First-principles data

the (010) Hf₃CN₂ surface (space group #71) (outermost layer Hf₃CN₂, subsurface Hf₃CN₂) was studied in r2SCAN meta-GGA, where its out-of-plane displacement of outer nitrogen atoms (positive away from the slab centre) equals 0.01 angstrom, its out-of-plane displacement of outer carbon atoms (positive away from the slab centre) equals 0.04 angstrom and its out-of-plane displacement of outer hafnium atoms (positive away from the slab centre) equals -0.11 angstrom.
Ni(ClO4)2 (space group R-3) was studied in r2SCAN+rVV10, where its monolayer total magnetic moment equals 2 μB per formula unit, its layer thickness d (between outermost atomic centres) equals 6.29 angstrom, its strain ε of the layer when freed from the bulk equals -0.7 %, its interlayer spacing in the crystal equals 7.00 angstrom and its minimum interlayer atom–atom distance equals 2.83 angstrom.
A neutral In vacancy defect (v_In) in YCuIn (space group #189) (In-rich) was studied in r2SCAN meta-GGA (remark: ends as Cu on In's site beside a vacancy of Cu), where its formation enthalpy equals 1.9 eV.
C₁₄H₁₆CoO₉ (space group #2) was studied in HSE06 hybrid DFT, where its calculated Eg (monolayer) equals 3.70 eV.
SrSnF4 (space group P4/nmm) was studied in HSE06 hybrid DFT, where its calculated Eg (monolayer) equals 5.04 eV.
The random-alloy phase of SnS₁₋ₓTeₓ (x = 0.625) (space group #62) was studied in r2SCAN+rVV10, where its average tin–sulfur nearest-neighbour (NN) separation equals 2.65 angstrom and its average tin–tellurium nearest-neighbour (NN) separation equals 2.96 angstrom.
Within r2SCAN+rVV10, the (101) Cs₄TlSbCl₁₂ surface (space group #141) (outermost layer Cl (out of SbCl₃), subsurface half a plane of Cl, 2 Cs, TlCl₃ (out of TlCl₄) and Cs₂Cl₂ and, on the other side, outermost layer Cl (out of TlCl₄), subsurface half a plane of Cl, SbCl₂ (out of SbCl₃) and Cl) is found to have a γ_avg of 0.23 J/m2, an energy of occupied surface states above the valence band maximum of 0.13 eV and a mean tensile surface stress averaged over in-plane directions of 0.0 N/m.
the (001) Ca₂AlSbO₆ surface (space group #14) (outermost layer Ca₂O₂, subsurface 2 O, from the bulk band edges) was studied in HSE06 hybrid DFT, where its ionisation energy equals 5.5 eV.
A N-for-O substitution (N_O) in calcite-type scandium orthoborate (space group #167) was studied in HSE06 hybrid DFT (remark: further charges may be stable), where its acceptor ionization energy (0/−1) equals 2.88 eV and its Ec − ε(0/−1) equals 3.42 eV.
Within r2SCAN+rVV10 with HSE06 band edges, a Mn-for-In substitution (Mn_In) in In₃AlSb₄ (space group #215) (remark: further charges may be stable) is found to have a no. of unpaired electrons for defect charge -1 of 5.
A B-for-C substitution (B_C) in 24R-carborundum (site 3a at 0 0 0.24) was studied in r2SCAN with HSE06 band edges, where its ZPL position for electron capture by a center of charge 0 equals 1.61 eV, its dFC (electron capture, initial charge state 0) equals 0.33 eV, its average phonon energy ⟨ħω⟩ for electron trapping at a defect of charge 0 equals 93 meV, its S (Huang–Rhys, lower bound) for e⁻ capture at q = 0 equals 3.5, its classical electron capture barrier ΔEb (initial charge 0) equals 1.24 eV and its free-to-bound emission peak (radiative electron capture, initial q = 0) equals 1.28 eV.
Within r2SCAN meta-GGA, the (10-10) CaAs₂O₆ surface (space group #162) (outermost layer 2 O, subsurface As) is found to have a γ_surf of 1.1 J/m2.
The (011) surface of V2FeGe (space group Ama2) (ending in half a plane of Fe over VFeGe) was studied in r2SCAN meta-GGA, where its work function equals 4.1 eV.
The (101) surface of YbMo2Al4 (space group I4/mmm) (ending in half a plane of Yb over Mo) was studied in r2SCAN meta-GGA, where its γ_surf equals 1.8 J/m2.
the (100) Ba₃Pd₂Sb₄ surface (space group #12) (outermost layer half a plane of Ba, subsurface Sb) was studied in r2SCAN+rVV10, where its average surface stress (fxx + fyy)/2 (positive in tension) equals 0.5 N/m.
Within r2SCAN with HSE06 band edges, a Mg-for-Sc substitution (Mg_Sc) in scandium sesquiselenide (space group #12) (site 2d at 0 0.5 0.5) is found to have an acceptor ionization energy (0/−1) of 0.01 eV and an Ec − ε(0/−1) of 1.39 eV.
Within r2SCAN meta-GGA, the (011) CaYCuSe₂S surface (space group #63) (outermost layer Cu, subsurface Se) is found to have an energy of occupied surface states above the valence band maximum of 0.59 eV and an average surface stress (fxx + fyy)/2 (positive in tension) of 1.0 N/m.
Within r2SCAN with HSE06 band edges, an O vacancy defect (v_O) in molybdic oxide (space group #33) (site 4a at 0.25 0.77 0.54, in the growth that favours it most) (remark: further charges may be stable) is found to have a defect formation energy ΔHD,q (q = +2, EF = EV) of -4.00 eV.
A neutral O vacancy defect (v_O) in Sr₃GeO₅ (space group #108) (site 8c at 0.14 0.64 0.89, O-rich) was studied in r2SCAN meta-GGA, where its formation enthalpy equals 4.0 eV.
The (201) surface of AsTeSe4 (space group C2/m) (ending in half a plane of Te over Se) was studied in r2SCAN+rVV10, where its γ_surf equals 0.3 J/m2.
Within r2SCAN+rVV10, the (001) SrBiS₂F surface (space group #129) (outermost layer S, subsurface Bi) is found to have an average surface stress (fxx + fyy)/2 (positive in tension) of 0.1 N/m.
A neutral Sc vacancy defect (v_Sc) in ScMn₆Ge₆ (space group #191) (Sc-rich) was studied in r2SCAN meta-GGA, where its unrelaxed defect formation energy equals 3.92 eV and its change in net magnetic moment equals 0.0 μ_B.
Within r2SCAN with HSE06 band edges, a Sr vacancy defect (v_Sr) in SrZr₄(AsO₄)₆ (space group #148) (in the growth that favours it most) is found to have a midgap formation energy of 0.19 eV.
Within r2SCAN meta-GGA, the (100) surface of NiCr2S4 (space group C2/m) (ending in half a plane of Ni over S) is found to have an out-of-plane displacement of outer nickel atoms (positive away from the slab centre) of -0.70 angstrom.
Within r2SCAN meta-GGA, chalcopyrite CuInSe2 (space group I-42d) is found to have a formation enthalpy of -0.6 eV atom⁻¹. In the lab, it shows a formation enthalpy of -200 kJ/mol.
Within r2SCAN meta-GGA, a neutral Mn vacancy defect (v_Mn) in Mn₂RuSi (space group #216) (site 4a at 0 0 0, Mn-rich) is found to have a formation enthalpy of 0.0 eV.
Within r2SCAN+rVV10, a neutral S vacancy in mackinawite (FeS) (space group P4/nmm) (S-rich) is found to have an unrelaxed defect formation energy of 4.01 eV and a change in net magnetic moment of 0.0 μ_B.
A Li-for-Sr substitution (Li_Sr) in Sr₂Ge₃O₈ (space group #12) was studied in r2SCAN with HSE06 band edges, where its ZPL position for electron capture by a center of charge 0 equals 3.47 eV, its dFC (electron capture, initial charge state 0) equals 1.24 eV, its average phonon energy ⟨ħω⟩ for electron trapping at a defect of charge 0 equals 63 meV, its S (Huang–Rhys, lower bound) for e⁻ capture at q = 0 equals 19.8, its classical electron capture barrier ΔEb (initial charge 0) equals 1.01 eV and its free-to-bound emission peak (radiative electron capture, initial q = 0) equals 2.24 eV.
Within r2SCAN meta-GGA, the (010) La₂ScCrS₆ surface (space group #14) (outermost layer S, subsurface S and La) is found to have a local magnetic moment of the topmost Cr atoms of 2.61 μ_B.
Al-vacancy-assisted migration of Al-site Sn in zinc-blende aluminium arsenide (2- charge state) was studied in r2SCAN meta-GGA (remark: this method missed its lab check), where its 3D migration barrier equals 1.97 eV.
A vacancy of Se next to a vacancy of W in 2H-WSe2 (space group P63/mmc) was studied in HSE06 hybrid DFT (remark: the host may rearrange around v_Se–v_W(-2); another spin is within 0.1 eV), where its spin magnetic moment in the -2 charge state equals 2 μ_B.
A K-for-Ba substitution (K_Ba) in BaIn₂Se₄ (space group #70) (site 8b at 0.12 0.12 0.62) was studied in r2SCAN+rVV10 with HSE06 band edges (remark: further charges may be stable), where its ZPL position for electron capture by a center of charge 0 equals 2.25 eV, its dFC (electron capture, initial charge state 0) equals 0.51 eV, its average phonon energy ⟨ħω⟩ for electron trapping at a defect of charge 0 equals 15 meV, its S (Huang–Rhys, lower bound) for e⁻ capture at q = 0 equals 35.0, its classical electron capture barrier ΔEb (initial charge 0) equals 1.48 eV and its free-to-bound emission peak (radiative electron capture, initial q = 0) equals 1.74 eV.